Q: What does harmonic transition-state theory on rev-vdW-DF2 give for the decomposition of surface-bound O₂ to 2 surface-bound oxygen atoms on Rh(211) already carrying 5.6 Cl per nm² (lateral cell area: 1.07 nm²) (remark: this method missed its lab check on clean surfaces' barriers; an adsorbed state may be short-lived; the saddle is mainly another motion than the bond's breaking)?
A: The log10 k_fwd (s⁻¹) at 200 °C is 11.5, the log10 k_fwd (s⁻¹) at 300 °C is 11.8 and the log10 k_fwd (s⁻¹) at 400 °C is 11.9.

Task: estimate the harmonic transition-state theory on optB88-vdW//rev-vdW-DF2 result for the reaction Ir(hfac)(CO)2* → Ir(CO)2* + hfac* on Ir(111) precovered with 5.0 O per nm² (1.61 nm² cell, hfac: hexafluoroacetylacetonate) (remark: the same calculation in rev-vdW-DF2 missed its lab check on clean surfaces' barriers; the barrier may be far too high, as the path may not begin at the reactant's lowest pose; DFT didn't follow the whole path; may be too fast, as any rise to the separated fragments isn't counted).
Answer: log10 k_fwd (s⁻¹) at 200 °C -3.2, log10 k_fwd (s⁻¹) at 300 °C -0.5, log10 k_fwd (s⁻¹) at 400 °C 1.5 and decadic logarithm of the reactive sticking coefficient at 300 °C in the absence of blocking by the layer 0.0